DFT results

When monoclinic C5Cl3MnO5Sn (P21/c) (-1% biaxial strain in the (001) plane) is calculated with DFT (LDA), the computed bandgap energy is 3.38 eV.
When Sr2PdI (P21/m) is calculated with DFT (r2SCAN) (remark: doubtful: it includes the strain energy of another functional's geometry), the enthalpy of formation is -1.12 eV per atom.